Computed values

Formula & Space group & Method & Density [g/cm³] & Mean distance to the nearest neighbour [Å] & Lattice constant a [Å] & Lattice constant b [Å] & Lattice constant c [Å] & Mean distance from the Ag site to its 11 nearest neighbours [Å] \\
\hline
Al$_{5}$Ag & Pmma & r²SCAN & 4.098 & 2.726 & 8.900 & 2.858 & 7.734 & 2.789 \\